Sc3MgPt2 in P4/mmm
functional: r2SCAN
permittivity at 633 nm (ε1): -4.5
permittivity at 633 nm (ε2): 12

GaZnPt in Cm
functional: r2SCAN
permittivity at 633 nm (ε1): -15
permittivity at 633 nm (ε2): 10

MgLa3Ba3Se8 in R-3m
functional: r2SCAN+rVV10
permittivity at 633 nm (ε1): 4.9
permittivity at 633 nm (ε2): 0.92

Ti8Ni3Ru in P4/mmm
functional: r2SCAN
permittivity at 633 nm (ε1): 1.8
permittivity at 633 nm (ε2): 25

SnAl2Ga2 in P4/mbm
functional: r2SCAN
permittivity at 633 nm (ε1): -56
permittivity at 633 nm (ε2): 20

Au2PtFe in P4mm
functional: r2SCAN
permittivity at 633 nm (ε1): -9.4
permittivity at 633 nm (ε2): 22

GaRu2B in Cmcm
functional: r2SCAN
permittivity at 633 nm (ε1): 8.4
permittivity at 633 nm (ε2): 26

Ni4GeSb in Cmcm
functional: r2SCAN
permittivity at 633 nm (ε1): -8.5
permittivity at 633 nm (ε2): 17